the reaction Ir(C2H4)2(acac)* → Ir(C2H4)(acac)* + C2H4* on Ir(111) precovered with 7.4 O per nm², 1.61 nm² cell, acac: acetylacetonate by rev-vdW-DF2 (remark: this method missed its lab check on clean surfaces' barriers) -> ETS − EIS, with the adsorbed reactant as initial state 1.05 eV